Calculated properties

TiRhSi (space group P63/mmc) by HSE06 -> calculated band gap 0.00 eV
Mo₃IrRuAl₃ (space group P3m1, #156) by HSE06 -> calculated band gap 0.00 eV
Zr₂Cu₄SiGe₃ (space group Amm2, #38) by r2SCAN+SOC -> formation energy -0.37 eV per atom
Ba₂HfFeO₆ (space group Fm-3m, #225) by r²SCAN (remark: without LO-TO splitting) -> highest zone-center phonon 723 cm⁻¹
ScIn2Ga2N5 (space group R3m) by r²SCAN -> electron effective mass 0.17 electron masses
InAl4N5 (space group Imm2) by PBEsol -> transverse speed of sound in a polycrystal 4.882 km/s, elastic Debye temperature 720.0 K
KRbBi₂S₄ (space group C2, #5) by HSE06 -> calculated smallest direct gap 2.597 eV
MgAc2O4 (space group I4/mmm) by HSE06 -> formation energy -3.22 eV per atom
AuGaSSe (space group Cm), on the lattice of InGaSSe by rVV10 -> mean distance to the nearest neighbour 2.372 Å, mean distance from the Au site to its 4 nearest neighbours 2.515 Å
GeSiC2 (space group P-4m2), at 4 GPa by PBEsol -> volume 10.9 Å³ per atom
W₂NiAl₃ (space group R-3m, #166), [0001] axis strained uniaxially by -4.5% by PBEsol -> lowest optical phonon at the zone centre (negative if imaginary) 119.2 cm⁻¹
Co₇Cu (space group Fm-3m, #225) by PBEsol -> lowest optical phonon at the zone centre (negative if imaginary) 122.7 cm⁻¹